Calculations on cubic Co4 Cu1 Ga1 S8 (F-43m) with r2SCAN yield a conduction-band effective mass of 0.95 mₑ. Calculations on monoclinic Bi1 In2 Mn1 S6 (P2_1/m) with r²SCAN+rVV10 shifted to the HSE06 gap yield a long-wavelength refractive index of 2.84, a high-frequency relative permittivity of 8.06, a real refractive index (589 nm) of 2.98, a birefringence Δn at long wavelengths of 0.235, a Δn at 589 nm of 0.306 and a threshold energy for direct absorption of 1 per micrometer of 1.35 eV. Calculations on tetragonal Ba1 Ge2 Ir1 Rh1 (I-4m2) with r2SCAN yield a D(EF) with spin-orbit interaction of 0.22 per eV per atom. With r²SCAN+U, we obtain for Fe2Ti2O7 (C2/m) a bulk/shear modulus ratio of 3.02, a longitudinal sound velocity vL of 7.54 km/s, a shear-wave speed cs of 3.61 km/s, an average speed of sound of 4.06 km/s, a θ_Debye of 524 K and a minimal lattice thermal conductivity (k_min) of 1.5 W m-1 K-1. Calculations on monoclinic Bi1 In4 Te2 (C2/m) with r²SCAN+rVV10 yield a bulk resistivity times mean free path along the axis where the product is largest of 63.8 ×10⁻¹⁶ Ω m². With r2SCAN, we obtain for orthorhombic In2 La1 Mg3 (Immm) a La 5d PDOS at EF (states/eV/La atom) of 0.49, a La 4f PDOS at EF (states/eV/La atom) of 0.061, an In 5s PDOS at EF (states/eV/In atom) of 0.020 and an In 5p PDOS at EF (states/eV/In atom) of 0.23. Calculations on tetragonal Nb2 Ra3 S7 (I4/mmm) with r²SCAN+rVV10 yield a 4d orbital population per Nb atom (occupied states) of 4.0, a 3p orbital population per S atom (occupied states) of 4.9 and a S 3p-band center vs. EF (occupied states) of -3.32 eV. Calculations on cubic In1 Ir1 O6 Sr2 (Fm-3m) with r2SCAN yield an Ir-site μ_spin magnitude (incl. SOC) of 0.69 Bohr magnetons and a net spin moment with SOC of 1.63 μB per formula unit. Calculations on (ClO2)RuF6 (P2/c) with r²SCAN+rVV10 yield an E_f of -1.3 eV per atom. Calculations on monoclinic Ag7 Ge4 Sr3 (C2/m) with r2SCAN yield a mean Bader effective charge QB of Sr of 1.39 e, a mean Bader effective charge QB of Ag of -0.30 e and a mean Bader effective charge QB of Ge of -0.51 e. With r²SCAN+U, we obtain for monoclinic Ca3 Co1 O6 (C2) a conduction-band effective mass of 11.00 mₑ. With r2SCAN, we obtain for orthorhombic Ge1 Lu1 Pd2 (Pnma) an E_f of -0.9 eV per atom. Calculations on cubic Bi2 Fe1 La6 (Fm-3m) with r²SCAN+rVV10 yield a R(450 nm) of 45 %, a R(550 nm) of 54 %, a R(633 nm) of 47 % and a R(650 nm) of 46 %. With r2SCAN, we obtain for tetragonal Bi1 Pd6 Zn1 (P4/mmm) a 6p orbital population per Bi atom (occupied states) of 2.9 and a Bi 6p-band center vs. EF (occupied states) of -4.47 eV. With r²SCAN+rVV10, we obtain for Li2CdGeBr6 (R3) a conduction-band effective mass of 1.00 mₑ. Calculations on monoclinic Co4 Ir3 Ni2 (C2/m) with r2SCAN yield a net magnetization of 1.12 T and a spin polarisation P(EF) of -41 %.